Calculations on the gas-phase reaction Rh(EtCp)(C2H4)2 + NH3 → Rh(NH2)(C2H4)2 + EtCpH with transition-state theory on ωB97M(2)//PBE0-D3(BJ) (remark: not checked against measurements; the saddle lies below the separated products; the barrier from the reactants' complex may be much higher) yield a log10(k<sub>obs</sub>/s⁻¹) under pseudo-first-order conditions, 100 Pa co-reactant, 200 °C of -17.8, a log10(k<sub>obs</sub>/s⁻¹) under pseudo-first-order conditions, 100 Pa co-reactant, 300 °C of -14.3 and a log10(k<sub>obs</sub>/s⁻¹) under pseudo-first-order conditions, 100 Pa co-reactant, 400 °C of -11.9.